Formula  System  Theory  Remark  Result
α-cristobalite SiO$_2$(101) surface with 4.9 single silanol groups/nm²  reaction O-H* + W(NtBu)2(NMe2)2 → O-W(NtBu)(NHtBu)(NMe2)2* (addition across a double bond), slab area 1.63 nm² per cell  rev-vdW-DF2//r²SCAN+rVV10  not checked against measurements  pre-reaction adsorption energy (negative = energetically favorable) -1.05 eV; reaction energy relative to the separated reactants -1.32 eV; reaction energy referenced to the separated reactants, for the most favourable site found -1.55 eV
Si(100)-(2×1), with one H on each dimer atom  reaction Si-H* + Mn(EtCp)2 → Si-Mn(EtCp)* + EtCpH (ligand exchange on a hydrogen-ended surface), 1.18 nm² cell  rev-vdW-DF2//r²SCAN+rVV10  not checked against measurements; the gas's spin state is unsure  ΔE$_{ads}$ before reaction (negative if bound) -1.82 eV; reaction energy ΔE, separated reactants → separated products 0.02 eV